Calculations on the (100) surface of Rb2AgNbSe4 (space group Fddd) (6.0 Å film) with PBEsol yield a mean nearest-neighbour distance of 2.681 angstrom, a film thickness measured between the outermost atomic centers of 6.443 angstrom and a minimum atomic pair distance r_min of 2.343 angstrom.

With r²SCAN, we obtain for the (11-20) RhPt3 surface (space group R-3m) (film 12.4 angstroms in thickness) a mean nearest-neighbour distance of 2.665 angstrom, a film thickness measured between the outermost atomic centers of 10.82 angstrom and a minimum atomic pair distance r_min of 2.561 angstrom.

With r²SCAN, we obtain for the (11-20) La2AuZnSi2 surface (space group P-6m2) (film 6.4 angstroms in thickness) a mean nearest-neighbour distance of 2.672 angstrom, a film thickness measured between the outermost atomic centers of 4.598 angstrom and a minimum atomic pair distance r_min of 2.387 angstrom.

Calculations on the (1 0 0) TiV6Mn2 surface (space group C2/m) (film 8.8 angstroms in thickness) with r²SCAN yield a mean nearest-neighbour distance of 2.409 angstrom, a film thickness measured between the outermost atomic centers of 7.465 angstrom and a minimum atomic pair distance r_min of 2.225 angstrom.